Calculated properties

## SiHCl3* → SiCl3* + H* on Si/Ti-terminated Ti5Si3(0001)
optB88-vdW//rev-vdW-DF2 results
remark: the same calculation in rev-vdW-DF2 missed its lab check; the program warned about an electronic state; it probably has a faster way to split
activation barrier relative to the adsorbed reactant: 0.33 eV
ETS relative to the gas-phase reactant: -2.24 eV

## reaction Zr(CH3)(Cp)* → Zr(CH3)* + (Cp)* on Al-terminated D023-ZrAl3(110)
RPBE//rev-vdW-DF2 results
activation barrier relative to the adsorbed reactant: 2.32 eV

## splitting of Al(CH3)3* into Al(CH3)2* and CH3* on the (110) face of molybdenum with preadsorbed chlorine at 5.3 × 10¹⁴ cm⁻², slab area 1.12 × 10⁻¹⁴ cm² per cell
rev-vdW-DF2 results
remark: this method missed its lab check on clean surfaces' barriers; an adsorbed state may be short-lived; the layer rearranges into a higher form than its reference, and a lower one may exist
activation barrier relative to the adsorbed reactant: 0.18 eV

## surface CHCHC splitting into CHC and CH, all adsorbed, on Ru/Si-terminated CsCl-type RuSi(110) precovered with 14.4 Si per nm², slab area 0.97 × 10⁻¹⁴ cm² per cell
RPBE//rev-vdW-DF2 results
remark: the barrier may be far too high, as the path may not begin at the reactant's lowest pose; the surface itself rearranges
activation barrier relative to the adsorbed reactant: 2.10 eV
change in transition-state energy from the clean surface, with both energies relative to the gas: 0.14 eV

## reaction acac* → CH3C(O)CHC(CH2)O* + H* on Al-terminated Ni2Al3(10-11), acac: acetylacetonate
optB88-vdW//rev-vdW-DF2 results
remark: the same calculation in rev-vdW-DF2 missed its lab check
activation barrier relative to the adsorbed reactant: 0.79 eV

## reaction Al(acac)Cl2* → Al(acac)Cl* + Cl* on Al-terminated NiAl(100), acac: acetylacetonate
RPBE//rev-vdW-DF2 results
remark: an adsorbate has partly split
activation barrier relative to the adsorbed reactant: 0.06 eV

## CH3C* dissociation into CH3* and C* on Ni/Si-terminated NiSi(010), cell axes b < a < c
r2SCAN+rVV10//rev-vdW-DF2 results
remark: the same calculation in rev-vdW-DF2 missed its lab check; the barrier may be too low, as DFT didn't follow the whole path
activation barrier relative to the adsorbed reactant: 1.37 eV

## CH3N(CH2)CH3(ads) → CH3N(CH2)CH2(ads) + H(ads) on Al/Cu-terminated θ-CuAl2(101)
rev-vdW-DF2 results
remark: this method missed its lab check
activation barrier relative to the adsorbed reactant: 1.11 eV

## elementary step MoF6* → MoF5* + F* on Mo3Si(110) (Si termination) with CH3 pre-adsorbed at 5.9 per nm², slab area 1.35 × 10⁻¹⁴ cm² per cell
RPBE//rev-vdW-DF2 results
remark: the layer rearranges into a higher form than its reference, and a lower one may exist; DFT didn't follow the whole path
activation barrier relative to the adsorbed reactant: 1.11 eV
change in transition-state energy from the clean surface, with both energies relative to the gas: 1.43 eV

## Si2H6* dissociation to SiH3SiH2* + H* on the Si-terminated (011) surface of MnP-type RhSi, axes ordered b < a < c, with a precoverage of 12.6 Si per nm², slab area 1.58 × 10⁻¹⁴ cm² per cell
rev-vdW-DF2 results
remark: this method missed its lab check on clean surfaces' barriers; the search may have missed a lower arrangement of the layer
activation barrier relative to the adsorbed reactant: 0.34 eV
activation energy of the reverse reaction from the separately adsorbed products: 1.11 eV
ETS relative to the gas-phase reactant: -0.10 eV

## the reaction Si3H8* → SiH3SiH2* + SiH3* on Si-terminated tetragonal WSi2(112) precovered with 8.0 Cl per nm², 1.24 nm² cell
rev-vdW-DF2 results
remark: this method missed its lab check on clean surfaces' barriers; the surface itself rearranges; the layer rearranges into a lower form than its reference; the layer has a lower arrangement that the search missed; counts from the reactant's rearranged layer; the top may be too high, as its layer is in a higher form than the reactant's; may include a further rebuilding of the surface
activation barrier relative to the adsorbed reactant: 2.09 eV

## bond cleavage in HCHO* yielding CH2* and O* on the (111) facet of Rh after preadsorption of 1.9 C5H4Et per nm², slab area 1.57 × 10⁻¹⁴ cm² per cell
RPBE//rev-vdW-DF2 results
activation barrier relative to the adsorbed reactant: 0.70 eV
activation energy of the reverse reaction from the separately adsorbed products: 1.43 eV

## reaction Sc(MeCp)* → Sc(cyclo[C(CH2)CHCHCHCH])* + H* on Sc/Si-terminated ScSi(010) (axes c < a < b)
r2SCAN+rVV10//rev-vdW-DF2 results
remark: the same calculation in rev-vdW-DF2 missed its lab check; the barrier may be too low, as DFT didn't follow the whole path
activation barrier relative to the adsorbed reactant: 0.54 eV

## reaction Ru(PhEt)(chd)* → Ru(chd)* + PhEt* on Ru(10-15) precovered with 5.9 CO per nm², 1.69 nm² cell, PhEt: ethylbenzene, chd: 1,3-cyclohexadiene
optB88-vdW//rev-vdW-DF2 results
remark: the same calculation in rev-vdW-DF2 missed its lab check on clean surfaces' barriers; a bond is so stretched that an adsorbate may be little more than its pieces; an adsorbate's ring lies on the surface, and has nearly left its metal
activation barrier relative to the adsorbed reactant: 0.03 eV

## the reaction Mo(CO)6* → Mo(CO)5* + CO* on Si-terminated tetragonal MoSi2(112) precovered with 4.8 H per nm², 1.65 nm² cell
r2SCAN+rVV10//rev-vdW-DF2 results
remark: the same calculation in rev-vdW-DF2 missed its lab check on clean surfaces' barriers
activation barrier relative to the adsorbed reactant: 0.75 eV

## the reaction Al(CH3)Cl* → AlCl* + CH3* on Al-terminated Al3Ta(110) precovered with 9.3 C per nm², 1.4 nm² cell
r2SCAN+rVV10//rev-vdW-DF2 results
remark: the same calculation in rev-vdW-DF2 missed its lab check on clean surfaces' barriers; the surface itself rearranges; the layer rearranges into a higher form than its reference, and a lower one may exist; an adsorbed state may be short-lived; the layer has a lower arrangement that the search missed; the search may have missed a lower arrangement of the layer; may include a further rebuilding of the surface; only an estimate, as no saddle converged
activation barrier relative to the adsorbed reactant: 0.28 eV